crystal & system & theory & remark & average effective coordination number of Si & average bond length around silicon [Å] & avg. Si partial charge (Bader) [e] & mean change in the vectors of bonds distant from the dopant sites [Å] \\
\hline
a free-standing (101) film of 6 cation layers cut from tetragonal (P42/nmc) HfO2 & indexed on a 3.6 × 3.6 × 5.2 Å cell, bare, doped with 1 Si for Hf per 45 Å² cell, dopants in the middle layers & r2SCAN+rVV10 & not checked against measurements & 4.0 & 1.689 & 3.20 & 0.09 \\